| compound | system | functional | remark | forward-switching intrinsic E$_{c}$, from the steepest gradient of the energy–polarization path [MV/cm] | E$_{c}$ (intrinsic, max. path slope, backward) [MV/cm] |
|---|---|---|---|---|---|
| wurtzite Al0.67Sc0.33N with La on 16.7% of the cation sites | (0001) film at -1% biaxial strain, one quasi-random Al24Sc16La8N48 cell, uniform polarization reversal through the layered hexagonal structure | LDA | the same calculation in r2SCAN+rVV10 missed its lab check; real films switch at far lower fields | 27.9 | 35.3 |